{"formula": "N/Si(100), coverage 13.5 N nm⁻², adsorbed on the clean p(2×2) buckled-dimer reconstruction", "case": "reaction NH3(g) → N(surface) + 3/2 H2(g), 1.18 nm² cell", "xc": "r2SCAN+rVV10", "remark": "this method missed its lab check on metals; a rebuilt layer, which a real surface needn't reach", "integral reaction energy at this coverage, averaged from zero coverage [eV]": -0.71}